Within HSE06+D3(BJ), triclinic C7H10NO5P (P-1) is found to have a CBM effective mass of 3.07 m_0.